Calculated properties

gas-phase EI fragmentation AlCl2(NiPr2) + e⁻ → [AlCl(NiPr2)]⁺ + Cl + 2e⁻ by B2GP-PLYP-D3(BJ)//ωB97X-D3(BJ) (remark: not checked against measurements) -> thermodynamic energy threshold E_thr at 0 K 11.27 eV
dipolar dissociation (DD) channel e⁻ + IrOCl2 → Cl⁻ + [IrOCl]⁺ + e⁻ (gas phase) by B2GP-PLYP-D3(BJ)//ωB97X-D3(BJ) (remark: not checked against measurements; spin-contaminated) -> thermodynamic energy threshold E_thr at 0 K 9.58 eV
gas-phase ion-pair formation e⁻ + PdH(acac) → Pd(acac)⁺ + H⁻ + e⁻, acac: acetylacetonato by ωB97M-V//ωB97X-D3(BJ) (remark: not checked against measurements) -> thermodynamic energy threshold E_thr at 0 K 9.06 eV
the gas-phase dissociative ionization e⁻ + Me2S2 → CH3SS⁺ + CH3 + 2 e⁻, parent molecule: dimethyl disulfide by ωB97M-V//ωB97X-D3(BJ) (remark: not checked against measurements) -> thermodynamic energy threshold E_thr at 0 K 11.10 eV
gas-phase dissociative electron attachment e⁻ + MoCl3(NMe2) → MoCl2(NMe2) + Cl⁻ by ωB97M-V//ωB97X-D3(BJ) (remark: not checked against measurements) -> thermodynamic energy threshold E_thr at 0 K -0.21 eV
gas-phase reaction of Al(OAc) with a free electron to produce Al and the OAc⁻ anion by PBE0-D3(BJ)//ωB97X-D3(BJ) (remark: not checked against measurements) -> thermodynamic energy threshold E_thr at 0 K 2.10 eV
gas-phase DEA reaction PtCl2(CO)2 + e⁻ → PtCl(CO)2⁻ + Cl by B2GP-PLYP-D3(BJ)//ωB97X-D3(BJ) (remark: not checked against measurements) -> thermodynamic energy threshold E_thr at 0 K 0.06 eV
gas-phase dissociative electron attachment e⁻ + AlMe3(py) → AlMe2(py) + CH3⁻, py: pyridine by B2GP-PLYP-D3(BJ)//ωB97X-D3(BJ) (remark: not checked against measurements) -> thermodynamic energy threshold E_thr at 0 K 3.22 eV
gas-phase ion-pair formation e⁻ + GaMe3(NMe3) → GaMe3⁻ + NMe3⁺ + e⁻ by PBE0-D3(BJ)//ωB97X-D3(BJ) (remark: not checked against measurements) -> thermodynamic energy threshold E_thr at 0 K 8.51 eV
gas-phase dissociative ionization e⁻ + AsH2(NHMe) → AsH(NHMe) + H⁺ + 2 e⁻ by CCSD(T)//ωB97X-D3(BJ) (remark: not checked against measurements) -> thermodynamic energy threshold E_thr at 0 K 16.51 eV
dissociative attachment process e + SnFI3 → F⁻ + SnI3 in the gas phase by PBE0-D3(BJ)//ωB97X-D3(BJ) (remark: not checked against measurements) -> thermodynamic energy threshold E_thr at 0 K 1.05 eV
gas-phase dissociative electron attachment e⁻ + ZnMe(OCH2CF3) → Zn(OCH2CF3)⁻ + CH3 by ωB97M-V//ωB97X-D3(BJ) (remark: not checked against measurements) -> thermodynamic energy threshold E_thr at 0 K 1.17 eV
the gas-phase dissociative ionization e⁻ + ZnEt(NMe2) → Zn(NMe2) + C2H5⁺ + 2 e⁻ by B2GP-PLYP-D3(BJ)//ωB97X-D3(BJ) (remark: not checked against measurements) -> thermodynamic energy threshold E_thr at 0 K 11.00 eV
dissociative attachment (e + AsN → As⁻ + N, gas phase), parent molecule: arsenic mononitride by B2GP-PLYP-D3(BJ)//ωB97X-D3(BJ) (remark: not checked against measurements) -> thermodynamic energy threshold E_thr at 0 K 4.17 eV
gas-phase ion-pair formation e⁻ + SiMe3(NH2) → SiMe3⁺ + NH2⁻ + e⁻ by CCSD(T)//ωB97X-D3(BJ) (remark: not checked against measurements) -> thermodynamic energy threshold E_thr at 0 K 10.18 eV
the gas-phase dissociative electron attachment e⁻ + FeCp(SiH3)(CO) → FeCp(CO) + SiH3⁻ by B2GP-PLYP-D3(BJ)//ωB97X-D3(BJ) (remark: not checked against measurements; spin-contaminated) -> thermodynamic energy threshold E_thr at 0 K 1.37 eV